compound & symmetry & method & remark & result \\
\hline
Li2RuP2 & P4/mbm & r²SCAN & the magnetic order is undecided & highest magnetic moment on any atom 0.19 μB; μ_0M_s 0.00 T; magnitude of the spin polarisation of the Fermi-level density of states 0.0 %; energy of the lowest non-ferromagnetic order relative to the ferromagnetic state -2 meV per magnetic atom \\
CaMg2TeBr4 & P-3m1 & HSE06 & - & theoretical electronic band gap 2.4 eV \\
Mg3V6C2N6 & P-31m & r²SCAN & - & incompressibility 214 GPa \\
CaNi2Zn3 & P6/mmm & r²SCAN & - & ρ_el-ph (T = 300 K, lowest-resistivity direction) 6.77 μΩ-cm; ratio of the largest to the smallest principal resistivity 2.63; Ziman resistivity ρ_e-ph at T = 77 K (r²SCAN) 1.99 μΩ-cm; r2SCAN relative temperature coefficient of the electron-phonon resistivity, d(ln ρ)/dT, at 300 K 0.356 % per K; τ_Drude (300 K, r2SCAN) 13.2 fs; r2SCAN plasma frequency 5.66 eV \\
Zr3CN2 & I4/mmm & r²SCAN & - & ΔE_f -1.7 eV/atom \\
SrVO3F & Pnma & r²SCAN & - & ΔE_f -3.2 eV/atom \\
AgIn2Te3I & P1 & r2SCAN+rVV10 & - & volume per atom 35 Å^3/atom \\
Os2BeSi & Fm-3m & r²SCAN & - & net magnetic moment μ 0.0 μB/atom \\
antimony(III) oxyfluoride & Pbcm & r2SCAN+D4 & - & net magnetic moment μ 0.0 μB/atom \\
cryolite-type Na3LuF6 & - & r²SCAN & - & ΔE_f -3.5 eV/atom \\
Hg2MoO4·H2O & P-1 & r2SCAN+D4 & - & calculated density 6.62 g cm⁻³ \\
Na2Ag2Br3Cl & P4/mmm & r²SCAN & - & static ε_r 13 \\
Li2AgAl & F-43m & anisotropic Eliashberg theory in PBEsol & - & superconducting critical temperature T_c (anisotropic Migdal–Eliashberg) 0.0 K \\
CsTlI2 & P4/mmm & r2SCAN+rVV10 & - & volume per atom 42 Å^3/atom \\
TlAgTe & Pnma & r2SCAN+rVV10 & - & calculated density 8.79 g cm⁻³; energy relative to competing phases -11 meV/atom; energy of cohesion 2.92 eV/atom \\
MgIn2 & I41/amd & r²SCAN & - & flat-surface solar absorptance 11 %; plasmonic figure of merit −ε′/ε″ at 633 nm 2.45; reflectance at 633 nm 89 %; light transmittance τ_v of a layer of thickness 10 nm under daylight illumination 15 % \\
TlSc(SO4)2 & P-3m1 & r2SCAN with spin-orbit coupling & - & VBM spin splitting (r2SCAN) 0.000 meV; Rashba spin-orbit coupling strength at the top of the valence band in r2SCAN 0.00 eV Å; spin splitting at the bottom of the conduction band with the r2SCAN meta-GGA 0.000 meV; r²SCAN conduction-band-edge Rashba constant 0.00 eV Å; r2SCAN VBM valley splitting 0.000 meV \\
Ga2Te11(NH2)2 & P1 & HSE06+D3 & - & theoretical electronic band gap 1.2 eV \\
SrGa2Al2 & I4/mmm & r2SCAN+rVV10, for the best-conducting or the mean polarisation & - & E_pl of the lowest plasmon mode (best-conducting or average polarization) 13.39 eV \\
RbIn3Ga2Te8 & C2/m & r2SCAN+rVV10 & - & ΔE_f -0.5 eV/atom \\
MgHgPb & I4mm & r²SCAN & - & net magnetic moment μ 0.0 μB/atom \\
NaAlSe2 & Pna21 & DD-r2SCANH with spin-orbit coupling & - & theoretical electronic band gap 4.7 eV \\
Ti3PtN & I4/mcm & r2SCAN+rVV10 & - & maximum plasma energy ħω_p 3.44 eV; plasma frequency ratio (largest/intermediate) 1.8 \\
Ca3SbP & Pm-3m & r2SCAN+rVV10 & - & calculated density 2.95 g cm⁻³; energy relative to competing phases 123 meV/atom; energy of cohesion 3.76 eV/atom \\